Calculated properties

| Crystal | Functional | Remark | Result |
|---|---|---|---|
| Fe₃Be–a-SiO₂ interface | r²SCAN | a learned potential made the glass | unrelaxed work of separation 1.524 J/m² |
| 1L GaTe supported on IrTe₂ | r²SCAN+rVV10 | - | unrelaxed work of separation W_sep 0.301 J/m² |
| LuW–a-SiO₂ interface | r²SCAN | a learned potential made the glass; the effective work function missed its lab check | unrelaxed work of separation 2.612 J/m² |
| Nb₃Mg–a-SiO₂ interface | r²SCAN | a learned potential made the glass | unrelaxed work of separation 1.475 J/m² |
| Nb3Co on amorphous SiO2 | r²SCAN | a learned potential made the glass | unrelaxed work of separation 1.929 J/m² |
| CaCo on amorphous SiO2 | r²SCAN | a learned potential made the glass; the effective work function missed its lab check | unrelaxed work of separation 1.765 J/m² |
| W₃Lu–a-SiO₂ interface | r²SCAN | a learned potential made the glass | unrelaxed work of separation 2.135 J/m² |
| RhTi–a-SiO₂ interface | r²SCAN | a learned potential made the glass | unrelaxed work of separation 1.863 J/m² |